formula  symmetry  case  method  remark  highest Γ-point phonon frequency [cm-1]
Fe9CoPtPd  Pm  -  PET-OMat-S (machine-learned potential)  without LO-TO splitting  277
cubic K3Sb  -  on the lattice of K3Bi  PET-MAD-S 1.6 (machine-learned potential)  without LO-TO splitting  112